Computed values

Formula; Space group; System; Functional; Remark; Result
Tl4InI5; Immm; (010) surface, 6.9 Å film; r2SCAN+rVV10; -; electron affinity 2.32 eV
LiAlS2; I-42d; -; HSE; -; formation energy -1.41 eV atom⁻¹
C49 ZrSi2(100) surface; -; 7.3 Å thick; HSE12s; doubtful: it includes the strain energy of another functional's geometry; surface energy σ 2.14 J m⁻²
NbAlO4; C2/c; -; LAK; -; m_h* (harmonic average over directions) 1.159 m_e
AgPtF6; R-3; neutral v(Pt), 32-atom supercell, elemental reference states; PET-OMAD-S (machine-learned potential); -; E_f 5.83 eV
In4Ga4SSe7; Cm; neutral In vacancy (site 2 of 4), 48-atom cell, from the pure elements; DFT-LDA; doubtful: it includes the strain energy of another functional's geometry; E_f 2.30 eV
CaAgGa4; C2/m; (001) surface, 15.5 Å film; GGA-PBEsol; -; electronic density of states near the Fermi level (within about 0.2 eV) 0.412 states/eV per atom
YFrS2; R-3m; -; GGA-PBEsol; -; average volume per atom 28.7 Å³/atom
Al2InP2Sb(11-20) surface; P3m1; 8.1 Å thick; HSE12; doubtful: this k-mesh is coarse for a metal; electron affinity 3.82 eV
MoNi5; F-43m; Re substituting for Mo, 1 in 4; HSE; doubtful: it includes the strain energy of another functional's geometry; substitutional energy 0.92 eV
CoMo5Ta6(001) surface; Immm; 20.2 Å thick; optPBE-vdW; doubtful: it includes the strain energy of another functional's geometry; surface energy σ 2.88 J m⁻²
In4Au5AgSb4; P-1; -; SevenNet-l3i5 (machine-learned potential); -; Θ_D (elastic) 114.2 K
Mn2Cl2BrI; Cm; -; r2SCAN+rVV10; -; "lattice parameter a 6.662 angstrom; length of lattice vector b 3.839 angstrom; c-axis length 12.46 angstrom"
ZnRhHfSc; F-43m; Ag(Rh), site fraction 1/8; r²SCAN; -; "lattice parameter a 6.567 angstrom; mean distance between the dopant and its 8 nearest neighbours 2.903 angstrom; relative change in volume per atom 0.990 %"
InCa3O; Pm-3m; neutral v(In), 35-atom supercell, elemental reference states; HSE; doubtful: it includes the strain energy of another functional's geometry; E_f 1.51 eV
Pt5Rh6Ta; Cmmm; Ag(Pt) (site 2 of 3), site fraction 1/15; HSE; doubtful: it includes the strain energy of another functional's geometry; substitutional energy 1.57 eV
Hf4ZrS10; P-3m1; Ta substituting for Hf (site 2 of 2), 1 in 12; rVV10; doubtful: the moment doesn't fit the electron count, so bands are partly filled on this k-mesh; "total spin magnetic moment of the cell 0.604 μ_B; highest spin magnetic moment among all atomic sites 0.207 μ_B"
SnTi2Ca2O8(110) surface; C2/m; 10.5 Å thick; HSE; doubtful: it includes the strain energy of another functional's geometry; surface energy σ 0.86 J m⁻²
CuAsF5; C2/c; -; SevenNet-0+D3(BJ) (machine-learned potential); not the ground state; average volume per atom 13.6 Å³/atom
Si8SeS3; Cm; -; r2SCAN+rVV10; -; computed bandgap 0.15 eV
GeSi5; R3; neutral H interstitial, 48-atom cell, Si-rich; r²SCAN; -; E_f 1.68 eV
MoWSSe3; P21/m; two-dimensional structure, number of layers: 2; r2SCAN+D3(BJ); -; electron affinity 3.74 eV
Cd4PbTe5(100) surface; Imm2; 4.6 Å thick; vdW-DF3-opt2; doubtful: it includes the strain energy of another functional's geometry; surface energy σ 0.27 J m⁻²
CsVO3; Pbcm; (010) surface, 18.2 Å film; HSEsol; -; ionization potential 7.05 eV
TaTi2Ge; P4/mmm; In(Ge), site fraction 1/8; r²SCAN; -; "lattice parameter a 3.347 angstrom; c-axis length 5.919 angstrom; mean distance between the dopant and its 10 nearest neighbours 2.866 angstrom; relative change in volume per atom 1.451 %"
ZnSc2Mg(110) surface; P4mm; 4.4 Å thick; HSEsol; -; electron work function 3.27 eV
CdLaCsTe3; Cmcm; Br(Te) (4-fold site), site fraction 1/18; EV93; -; "computed largest spacing between adjacent energy levels near the Fermi level 2.154 eV; computed electronic gap between occupied and empty levels 0.000 eV"
AlGaSb2(110) surface; Pca21; 10.6 Å thick; HSEsol; -; electron affinity 4.09 eV
SrBaLi2Sb2(11-20) surface; P-3m1; 12.1 Å thick; r2SCAN+D3(BJ)-ATM; -; surface energy σ 0.74 J m⁻²
BiTeSe4; P2/m; two-dimensional structure, number of layers: 4; optB86b-vdW; -; electronic density of states near the Fermi level (within about 0.2 eV) 0.530 states/eV per atom
FeNaH3(11-20) surface; P63/mmc; 10.0 Å thick; HSE; doubtful: the run may have ended in a false, metastable or unconverged electronic or spin state; "electronic density of states near the Fermi level (within about 0.2 eV) 0.075 states/eV per atom; near-E_F spin polarization -8.02 %; highest spin magnetic moment among all atomic sites 2.117 μ_B"
PtCaAs; Pmc21; Hf(Ca) (next to 4 As and 6 Pt), site fraction 1/8; r2SCAN+rVV10+SOC; doubtful: it includes the strain energy of another functional's geometry; substitutional energy 1.04 eV